First-principles data

At the binary-encounter-Bethe (BEB) theory on G0W0 levels//ωB97X-D3(BJ) level, gaseous GaMe2(OH) (name: hydroxodimethylgallium) (remark: this method missed its lab check) shows a peak electron-impact total ionization cross section (TICS) of 11.5 Å².
At the binary-encounter-Bethe (BEB) theory on Hartree-Fock orbitals with an ωB97M-V threshold level, gaseous LaCl2(NEt2) (name: dichloro(diethylamido)lanthanum) (remark: not checked against measurements) shows a peak electron-impact total ionization cross section (TICS) of 24.0 Å² and an electron impact energy at maximum σ$_{ion}$ of 72 eV.
According to binary-encounter-Bethe (BEB) theory on G0W0 levels//ωB97X-D3(BJ), gaseous Zn(tBu)2 (name: bis(tert-butyl)zinc) (remark: this method missed its lab check) has a peak electron-impact total ionization cross section (TICS) of 27.1 Å².
At the binary-encounter-Bethe (BEB) theory on Hartree-Fock orbitals with an ωB97M-V threshold level, gaseous AlCl (name: aluminium monochloride) (remark: this method missed its lab check) shows a peak electron-impact total ionization cross section (TICS) of 6.76 Å².
According to binary-encounter-Bethe (BEB) theory on Hartree-Fock orbitals with an ωB97M-V threshold, gaseous AlCl3(AsH3) (name: (arsine)trichloroaluminium) (remark: this method missed its lab check) has a peak electron-impact total ionization cross section (TICS) of 16.4 Å².
According to binary-encounter-Bethe (BEB) theory on Hartree-Fock orbitals with an ωB97M-V threshold, gaseous GaF(OH)2 (name: fluorodihydroxogallium) (remark: this method missed its lab check) has a peak electron-impact total ionization cross section (TICS) of 6.84 Å².
According to binary-encounter-Bethe (BEB) theory on Hartree-Fock orbitals with an ωB97M-V threshold, gaseous Zn(MeCp)2 (name: bis(methylcyclopentadienyl)zinc) (remark: this method missed its lab check) has a peak electron-impact total ionization cross section (TICS) of 29.7 Å².
According to binary-encounter-Bethe (BEB) theory on Hartree-Fock orbitals with an ωB97M-V threshold, gaseous Te(SH) (name: (sulfanyl)tellurium) (remark: this method missed its lab check) has a peak electron-impact total ionization cross section (TICS) of 9.40 Å².
According to binary-encounter-Bethe (BEB) theory on Hartree-Fock orbitals with an ωB97M-V threshold, gaseous SiMe2F (name: fluorodimethylsilicon) (remark: this method missed its lab check) has a peak electron-impact total ionization cross section (TICS) of 9.60 Å².
According to binary-encounter-Bethe (BEB) theory on Hartree-Fock orbitals with an ωB97M-V threshold, gaseous Sc(vinyl)3 (name: trivinylscandium) (remark: not checked against measurements) has a peak electron-impact total ionization cross section (TICS) of 18.6 Å² and an electron impact energy at maximum σ$_{ion}$ of 70 eV.
At the binary-encounter-Bethe (BEB) theory on G0W0 levels//ωB97X-D3(BJ) level, gaseous GaCl3(NH3) (name: amminetrichlorogallium) (remark: this method missed its lab check) shows a peak electron-impact total ionization cross section (TICS) of 15.9 Å².
According to binary-encounter-Bethe (BEB) theory on G0W0 levels//ωB97X-D3(BJ), gaseous CuCp(N2) (name: (cyclopentadienyl)(dinitrogen)copper) (remark: not checked against measurements) has a peak electron-impact total ionization cross section (TICS) of 18.7 Å² and an electron impact energy at maximum σ$_{ion}$ of 85 eV.
At the binary-encounter-Bethe (BEB) theory on G0W0 levels//ωB97X-D3(BJ) level, gaseous ZnF2 (name: zinc difluoride) (remark: this method missed its lab check) shows a peak electron-impact total ionization cross section (TICS) of 5.39 Å².
According to binary-encounter-Bethe (BEB) theory on G0W0 levels//ωB97X-D3(BJ), gaseous SeMe(SMe) (name: (methanethiolato)(methyl)selenium) (remark: this method missed its lab check) has a peak electron-impact total ionization cross section (TICS) of 15.1 Å².
At the binary-encounter-Bethe (BEB) theory on Hartree-Fock orbitals with an ωB97M-V threshold level, gaseous GeCl3(NHtBu) (name: (tert-butylamino)trichlorogermane) (remark: this method missed its lab check) shows a peak electron-impact total ionization cross section (TICS) of 23.7 Å².
According to binary-encounter-Bethe (BEB) theory on Hartree-Fock orbitals with an ωB97M-V threshold, gaseous Si(OMe)(OEt) (name: ethoxo(methoxo)silicon) (remark: this method missed its lab check) has a peak electron-impact total ionization cross section (TICS) of 13.8 Å².
At the binary-encounter-Bethe (BEB) theory on Hartree-Fock orbitals with an ωB97M-V threshold level, gaseous GeMeEt (name: ethyl(methyl)germanium) (remark: this method missed its lab check) shows a peak electron-impact total ionization cross section (TICS) of 12.6 Å².
According to binary-encounter-Bethe (BEB) theory on G0W0 levels//ωB97X-D3(BJ), gaseous SnMe3(GeH3) (name: (germyl)trimethyltin) (remark: this method missed its lab check) has a peak electron-impact total ionization cross section (TICS) of 19.3 Å².
At the binary-encounter-Bethe (BEB) theory on G0W0 levels//ωB97X-D3(BJ) level, gaseous Mg(EtCp)(NH2) (name: amido(ethylcyclopentadienyl)magnesium) (remark: this method missed its lab check) shows a peak electron-impact total ionization cross section (TICS) of 23.5 Å².
According to binary-encounter-Bethe (BEB) theory on Hartree-Fock orbitals with an ωB97M-V threshold, gaseous InMe2(NMe2) (name: (dimethylamido)dimethylindium) (remark: this method missed its lab check) has a peak electron-impact total ionization cross section (TICS) of 18.3 Å².
According to binary-encounter-Bethe (BEB) theory on G0W0 levels//ωB97X-D3(BJ), gaseous GeMe3(SiH3) (name: trimethyl(silyl)germane) (remark: this method missed its lab check) has a peak electron-impact total ionization cross section (TICS) of 18.4 Å².
According to binary-encounter-Bethe (BEB) theory on Hartree-Fock orbitals with an ωB97M-V threshold, gaseous SnMe3(NiPr2) (name: (diisopropylamido)trimethyltin) (remark: this method missed its lab check) has a peak electron-impact total ionization cross section (TICS) of 31.0 Å².
According to binary-encounter-Bethe (BEB) theory on G0W0 levels//ωB97X-D3(BJ), gaseous GeF3Br (name: bromotrifluorogermane) (remark: this method missed its lab check) has a peak electron-impact total ionization cross section (TICS) of 9.37 Å².
According to binary-encounter-Bethe (BEB) theory on G0W0 levels//ωB97X-D3(BJ), gaseous ScS (name: scandium monosulfide) (remark: not checked against measurements) has a peak electron-impact total ionization cross section (TICS) of 10.1 Å² and an electron impact energy at maximum σ$_{ion}$ of 52 eV.
At the binary-encounter-Bethe (BEB) theory on Hartree-Fock orbitals with an ωB97M-V threshold level, gaseous Pt(NH2)(acac) (name: (acetylacetonato)(amido)platinum) (remark: not checked against measurements) shows a peak electron-impact total ionization cross section (TICS) of 22.3 Å² and an electron impact energy at maximum σ$_{ion}$ of 82 eV.
At the binary-encounter-Bethe (BEB) theory on Hartree-Fock orbitals with an ωB97M-V threshold level, gaseous BH2(NH3) (name: amminedihydridoboron) (remark: this method missed its lab check) shows a peak electron-impact total ionization cross section (TICS) of 6.67 Å².
At the binary-encounter-Bethe (BEB) theory on G0W0 levels//ωB97X-D3(BJ) level, gaseous SiCl3I (name: trichloroiodosilane) (remark: this method missed its lab check) shows a peak electron-impact total ionization cross section (TICS) of 17.8 Å².
According to binary-encounter-Bethe (BEB) theory on G0W0 levels//ωB97X-D3(BJ), gaseous Mn(MeCp)(CO)3 (name: tricarbonyl(methylcyclopentadienyl)manganese) (remark: not checked against measurements) has a peak electron-impact total ionization cross section (TICS) of 27.3 Å² and an electron impact energy at maximum σ$_{ion}$ of 85 eV.
According to binary-encounter-Bethe (BEB) theory on G0W0 levels//ωB97X-D3(BJ), gaseous TiCp(NMe2) (name: (cyclopentadienyl)(dimethylamido)titanium) (remark: not checked against measurements) has a peak electron-impact total ionization cross section (TICS) of 26.1 Å² and an electron impact energy at maximum σ$_{ion}$ of 72 eV.
According to binary-encounter-Bethe (BEB) theory on G0W0 levels//ωB97X-D3(BJ), gaseous Ti(MeCp)Cl3 (name: trichloro(methylcyclopentadienyl)titanium) (remark: not checked against measurements) has a peak electron-impact total ionization cross section (TICS) of 28.2 Å² and an electron impact energy at maximum σ$_{ion}$ of 71 eV.
At the binary-encounter-Bethe (BEB) theory on G0W0 levels//ωB97X-D3(BJ) level, gaseous Fe(OH)(Me-amd) (name: (N,N'-dimethylacetamidinato)(hydroxo)iron) (remark: not checked against measurements) shows a peak electron-impact total ionization cross section (TICS) of 21.4 Å² and an electron impact energy at maximum σ$_{ion}$ of 82 eV.
At the binary-encounter-Bethe (BEB) theory on Hartree-Fock orbitals with an ωB97M-V threshold level, gaseous GeH2Br2 (name: dibromogermane) (remark: this method missed its lab check) shows a peak electron-impact total ionization cross section (TICS) of 11.8 Å².